Calculated properties

1. NaLiSn4As4 (P-1), Sb substituting for Sn (site 1 of 2), 1 in 12: PET-OMat-S (machine-learned potential) energy of substitution 0.11 eV
2. Ge3Si3N8 (Imm2), substitutional aluminum on the germanium site (Al(Ge)) (4-fold site), 1/6 substitution: DFT (LDA) energy of substitution -0.74 eV
3. B1 ScN, substitutional gallium on the scandium site (Ga(Sc)), 1/16 substitution: PET-OMAD-S (machine-learned potential) energy of substitution 4.32 eV
4. Ge2TeSe (R3m), substitutional iodine on the tellurium site (I(Te)) (site 2 of 2), 1/8 substitution: RPBE (remark: doubtful: it includes the strain energy of another functional's geometry) energy of substitution 0.77 eV
5. β-Si3N4 (P63/m), substitutional carbon on the nitrogen site (C(N)) (site 2 of 2), 1/16 substitution: SevenNet-l3i5 (machine-learned potential) energy of substitution 3.68 eV
6. CSiO4 (I41md), P substituting for O (1-fold site), 1 in 16: DFT-PBEsol energy of substitution 6.59 eV
7. InAlP2 (P-4m2), substitutional cadmium on the aluminum site (Cd(Al)), 1/8 substitution: MACE-MPA-0 (machine-learned potential) energy of substitution 1.16 eV
8. Heusler TiRu2Al (Fm-3m), substitutional zinc on the aluminum site (Zn(Al)), 1/8 substitution: DFT (LDA) energy of substitution 1.73 eV
9. W3HfS8 (P-6m2), Nb substituting for W (site 2 of 2), 1 in 9: PBE+D3(BJ) energy of substitution -0.89 eV
10. MgNi4S8 (R-3m), substitutional zinc on the nickel site (Zn(Ni)) (site 2 of 2), 1/8 substitution: SevenNet-l3i5 (machine-learned potential) energy of substitution -0.51 eV
11. SnC7 (P-43m), substitutional antimony on the tin site (Sb(Sn)), 1/4 substitution: r2SCAN+D3(BJ) energy of substitution 1.25 eV
12. Sn6Ge3Si5 (P1), substitutional bismuth on the tin site (Bi(Sn)) (site 5 of 6), 1/12 substitution: MACE-MPA-0 (machine-learned potential) energy of substitution 0.40 eV
13. Rh2As (Fm-3m), Sb substituting for As, 1 in 8: PET-OMat-S (machine-learned potential) energy of substitution 0.60 eV
14. TaNbO5 (P2/m), substitutional hafnium on the tantalum site (Hf(Ta)), 1/4 substitution: DFT-PBEsol energy of substitution 0.58 eV
15. Cu5ZnS4Te2 (P3m1), Sb substituting for Te (5-fold site), 1 in 6: DFT-PBE energy of substitution 0.29 eV
16. Y2CuGa8 (Cmmm), substitutional germanium on the gallium site (Ge(Ga)) (site 2 of 3), 1/24 substitution: DFT-PBE energy of substitution 0.14 eV
17. InAl3O6 (R3), substitutional germanium on the aluminum site (Ge(Al)) (site 1 of 3), 1/12 substitution: DFT-PBEsol energy of substitution 5.71 eV
18. TiSiC2 (R3m), substitutional boron on the carbon site (B(C)) (next to 1 Si and 3 Ti), 1/14 substitution: DFT (r2SCAN) energy of substitution 2.64 eV
19. ZrSSe (Imma), substitutional tellurium on the selenium site (Te(Se)), 1/8 substitution: optB88-vdW (remark: doubtful: it includes the strain energy of another functional's geometry) energy of substitution 0.82 eV
20. Sn3S4Se2 (P-3m1), Al substituting for Sn (next to 6 S), 1 in 12: PET-OMAD-S+D3(BJ) (machine-learned potential) energy of substitution -0.69 eV
21. Si3C (R-3m), substitutional boron on the carbon site (B(C)), 1/8 substitution: PET-OMAD-S (machine-learned potential) energy of substitution -0.58 eV
22. AgNiAl (I4mm), substitutional cobalt on the nickel site (Co(Ni)), 1/9 substitution: DFT (r2SCAN) (remark: doubtful: it includes the strain energy of another functional's geometry) energy of substitution 0.54 eV
23. Ge3Sn3N8 (R-3m), substitutional aluminum on the tin site (Al(Sn)), 1/6 substitution: DFT (r2SCAN) (remark: doubtful) energy of substitution -2.15 eV
24. MnFeAuAl (F-43m), substitutional copper on the gold site (Cu(Au)), 1/8 substitution: DFT-PBEsol energy of substitution 0.22 eV